Crystal & Symmetry & Functional & Remark & Formation energy [eV/atom] \\
\hline
HfZrWTiTe8 & C2 & rev-vdW-DF2 & - & -0.55 \\
NaAg11Sb4O16 & P2 & DFT (r2SCAN) & - & -0.86 \\
intermetallic Co2Ag2Cu & C2/m & hybrid DFT (HSE06) & doubtful: it includes the strain energy of another functional's geometry & 0.18 \\
AuSn5Sb4 (gold tin antimonide) & I4/mmm & r2SCAN+SOC & doubtful: it includes the strain energy of another functional's geometry & 0.03 \\
Cs2Tl3Cl5 (cesium thallium chloride) & C2/m & OFR2 & doubtful: it includes the strain energy of another functional's geometry & -1.45 \\
LuTaO4 (lutetium tantalum oxide) & I4_1/a & hybrid DFT (HSE06) & - & -3.37 \\
intermetallic HfAgAu7 & Fmm2 & MACE-MPA-0 (machine-learned potential) & - & -0.19 \\
BaCuGe3 (barium copper germanide) & I4mm & r2SCAN+SOC & - & -0.37 \\
Y3Sc2Sb3 (yttrium scandium antimonide) & P6_3/mcm & OFR2 & doubtful: it includes the strain energy of another functional's geometry & -1.02 \\
Bi2Si3O9 & P63/m & hybrid DFT (HSE06) & - & -2.32 \\
In2AlTe4 (indium aluminum telluride) & I-42m & DFT (r2SCAN) & doubtful: it relaxed to a cell whose proportions differ from the given one's by over 8% & -0.42 \\
intermetallic TaMo3 & C2/m & hybrid DFT (HSE06) & doubtful: it includes the strain energy of another functional's geometry & -0.14 \\